bare Rh(111), HfCl4 adsorbed on a full inhibitor layer of (dimethylamino)trimethylsilane (bound by SiMe3(NMe2) → SiC5H14N* + ½ H2; 2.0 per nm²), less one molecule per cell,, 0.99 nm² cell, gas at 10 Pa by transition-state theory on rev-vdW-DF2//r2SCAN+rVV10 (remark: not checked against measurements; its electronic state is in doubt; r2SCAN+rVV10's magnetism here may be an artefact; with estimated vibrations) → log₁₀ of the equilibrium fractional surface coverage of the undissociated molecule at 250 °C, reactions excluded 0.0
bare W(110) surface, tetrakis(dimethylamido)hafnium adsorbed on a full inhibitor layer of FC6H4NH2 (bound by FC6H4NH2 → C6H5NF* + ½ H2; 2.7 per nm²), supercell area 1.48 nm², p_gas = 10 Pa by transition-state theory on r2SCAN+rVV10 (remark: not checked against measurements; with estimated vibrations) → log₁₀ of the equilibrium fractional surface coverage of the undissociated molecule at 250 °C, reactions excluded -6.3
bare Ru(0001) surface, tetrakis(dimethylamido)hafnium adsorbed on a full inhibitor layer of 1-octanethiol (bound by OctSH → C8H17S* + ½ H2; 5.7 per nm²), less one molecule per cell,, supercell area 1.57 nm², p_gas = 10 Pa by transition-state theory on optB88-vdW//r2SCAN+rVV10 (remark: not checked against measurements; the reference layer relaxed to a lower form; with estimated vibrations) → log₁₀ of the equilibrium fractional surface coverage of the undissociated molecule at 250 °C, reactions excluded -8.0
clean (100) surface of TiN, Mo(CO)6 adsorbed on a full inhibitor layer of butanal (bound by butanal → C4H7O* + ½ H2; 5.6 per nm²), less one molecule per cell,, supercell area 1.78 nm², p_gas = 10 Pa by transition-state theory on r2SCAN+rVV10 (remark: not checked against measurements; with estimated vibrations) → log₁₀ of the equilibrium fractional surface coverage of the undissociated molecule at 250 °C, reactions excluded -7.9
bare Cu(110) surface, tricarbonyl(trimethylenemethane)ruthenium adsorbed on a full inhibitor layer of (dimethylamino)trimethylsilane (bound by SiMe3(NMe2) → SiC5H14N* + ½ H2; 1.9 per nm²), less one molecule per cell,, supercell area 1.08 nm², p_gas = 10 Pa by transition-state theory on optB88-vdW//r2SCAN+rVV10 (remark: not checked against measurements; with estimated vibrations) → log₁₀ of the equilibrium fractional surface coverage of the undissociated molecule at 250 °C, reactions excluded -0.1
methylated amorphous SiO2 (a model of SiOCH), with 2.8 Si-CH3 and 1.4 OH per nm², bis(1-dimethylamino-2-propoxo)nickel adsorbed, 1.45 nm² cell, gas at 10 Pa by transition-state theory on r2SCAN+rVV10 (remark: not checked against measurements; one patch of a glass that a learned potential made; the slab may have a lower form) → log₁₀ of the equilibrium fractional surface coverage of the undissociated molecule at 250 °C, reactions excluded -2.9
β-Si3N4(0001) with 6.0 OH and 6.0 NH per nm², carrying the product of O-H* + Ru(EtCp)(dmpd) → O-Ru(EtCp)* + Hdmpd, H2 adsorbed, supercell area 1.50 nm², p_gas = 10 Pa by transition-state theory on rev-vdW-DF2//r2SCAN+rVV10 (remark: not checked against measurements; includes a rearrangement of the surface; the reference surface relaxed to a lower form; the slab has a lower form) → log₁₀ of the equilibrium fractional surface coverage of the undissociated molecule at 250 °C, reactions excluded -5.8
amorphous HfO2 with 6.7 OH per nm², HfCl4 adsorbed on a full inhibitor layer of methanethiol (bound by MeSH + OH* → CH3S* + H2O; 3.3 per nm²), 1.19 nm² cell, gas at 10 Pa by transition-state theory on optB88-vdW//r2SCAN+rVV10 (remark: not checked against measurements; one patch of a glass that a learned potential made; with estimated vibrations) → log₁₀ of the equilibrium fractional surface coverage of the undissociated molecule at 250 °C, reactions excluded -0.2
Cl-covered Si₀.₅Ge₀.₅(100)-(2×1) in which both atoms of every dimer carry one Cl each, GeCl4 adsorbed, supercell area 1.22 nm², p_gas = 10 Pa by transition-state theory on r2SCAN+rVV10 (remark: not checked against measurements; one random arrangement of the alloy) → log₁₀ of the equilibrium fractional surface coverage of the undissociated molecule at 250 °C, reactions excluded -9.7
amorphous MoO3 with 4.1 OH per nm² (a model of molybdenum's native oxide), carrying the product of O-H* + Ru(C6H6)(chd) → O-Ru(C6H6)(chd·H)*, H2 adsorbed, supercell area 1.46 nm², p_gas = 10 Pa by transition-state theory on HSE06-D3(BJ)//r2SCAN+rVV10 (remark: not checked against measurements; one patch of a glass that a learned potential made; the precursor's own reaction is doubtful) → log₁₀ of the equilibrium fractional surface coverage of the undissociated molecule at 250 °C, reactions excluded -7.7
bare Pt(111) surface, bis(acetylacetonato)dicarbonylruthenium adsorbed, supercell area 1.67 nm², p_gas = 10 Pa by transition-state theory on rev-vdW-DF2//r2SCAN+rVV10 (remark: this method missed its lab check on desorption; its electronic state is in doubt; the adsorbed molecule has a nearly broken bond) → log₁₀ of the equilibrium fractional surface coverage of the undissociated molecule at 250 °C, reactions excluded 0.0
amorphous WO3 with 4.1 OH per nm² (a model of tungsten's native oxide), HfCl4 adsorbed on a full inhibitor layer of butylphosphonic acid (bound by BuPO3H2 + OH* → PC4H10O3* + H2O; 1.4 per nm²), 1.46 nm² cell, gas at 10 Pa by transition-state theory on optB88-vdW//r2SCAN+rVV10 (remark: not checked against measurements; one patch of a glass that a learned potential made; the adsorbed precursor has a lower state, perhaps behind a barrier; with estimated vibrations) → log₁₀ of the equilibrium fractional surface coverage of the undissociated molecule at 250 °C, reactions excluded -2.1
hydroxylated m-ZrO₂(1̄11) surface (bridging OH density 4.5 nm⁻²) with the adsorbed O-MoO₂Br* formed by O-H* + MoO₂Br₂ → O-MoO₂Br* + HBr, H2 adsorbed, supercell area 1.33 nm², p_gas = 10 Pa by transition-state theory on ωB97M-V//r2SCAN+rVV10 (remark: not checked against measurements) → log₁₀ of the equilibrium fractional surface coverage of the undissociated molecule at 250 °C, reactions excluded -7.7
a-InGaZnO₄ slab with 6.9 surface OH per nm², tricarbonyl(2,3-dimethylbutadiene)ruthenium adsorbed, supercell area 1.16 nm², p_gas = 10 Pa by transition-state theory on r2SCAN+rVV10 (remark: not checked against measurements; one patch of a glass that a learned potential made; the slab has a lower form) → log₁₀ of the equilibrium fractional surface coverage of the undissociated molecule at 250 °C, reactions excluded -6.0
a-Al₂O₃ slab with 7.2 surface OH per nm², isopropoxodimethylaluminium adsorbed on a full inhibitor layer of (dimethylamino)trimethylsilane (bound by SiMe3(NMe2) + H* → SiC3H9* + C2H7N; 2.7 per nm²), supercell area 1.11 nm², p_gas = 10 Pa by transition-state theory on ωB97M-V//r2SCAN+rVV10 (remark: not checked against measurements; one patch of a glass that a learned potential made; the slab has a lower form; with estimated vibrations) → log₁₀ of the equilibrium fractional surface coverage of the undissociated molecule at 250 °C, reactions excluded -3.8
bare Mo(110) surface, H2 adsorbed on a full inhibitor layer of trimethoxy(propyl)silane (bound by Si(nPr)(OMe)3 → SiC5H13O2* + CH2O* + ½ H2; 2.0 per nm²), supercell area 1.54 nm², p_gas = 10 Pa by transition-state theory on r2SCAN+rVV10 (remark: this method missed its lab check on layers' densities and losses) → log₁₀ of the equilibrium fractional surface coverage of the undissociated molecule at 250 °C, reactions excluded -6.5
(110) face of silicon in which every outermost atom carries one hydrogen atom, Ge2H6 adsorbed, supercell area 1.25 nm², p_gas = 10 Pa by transition-state theory on rev-vdW-DF2//r2SCAN+rVV10 (remark: not checked against measurements) → log₁₀ of the equilibrium fractional surface coverage of the undissociated molecule at 250 °C, reactions excluded -9.7
wurtzite CoO(0001) with 5.7 bridging OH per nm² (a model of cobalt's native oxide), carrying the product of MoOF4 → MoOF3* + F*, H2 adsorbed, supercell area 1.40 nm², p_gas = 10 Pa by transition-state theory on optB88-vdW//r2SCAN+rVV10 (remark: not checked against measurements; the precursor's own reaction is doubtful; this method nearly closes the oxide's gap) → log₁₀ of the equilibrium fractional surface coverage of the undissociated molecule at 250 °C, reactions excluded -7.5
disordered RuO₂ layer on Ru(0001), with 3.8 OH per nm² (a model of ruthenium's native oxide), tetrakis(dimethylamido)zirconium adsorbed, supercell area 1.57 nm², p_gas = 10 Pa by transition-state theory on r2SCAN+rVV10 (remark: not checked against measurements; includes a change of the surface's moments; includes a rearrangement of the surface; one patch of a glass that a learned potential made) → log₁₀ of the equilibrium fractional surface coverage of the undissociated molecule at 250 °C, reactions excluded 0.0
AlN(0001), with NH2 on three in four of the top Al atoms and NH3 on the rest, carrying the product of N-H* + Ru(dmpd)2 → N-Ru(dmpd)* + Hdmpd, H2 adsorbed, supercell area 1.00 nm², p_gas = 10 Pa by transition-state theory on r2SCAN+rVV10 (remark: not checked against measurements; the polar slab has an unscreened field; the precursor's own reaction is doubtful; the reference surface relaxed to a lower form) → log₁₀ of the equilibrium fractional surface coverage of the undissociated molecule at 250 °C, reactions excluded -6.8